compound, symmetry, system, theory, E_vac − EF [eV]
C3N2TaTi4, I4/mmm, (001)-oriented surface, r2SCAN, 2.84
Co2MnNb, P4/mmm, (103)-oriented surface, r2SCAN, 4.13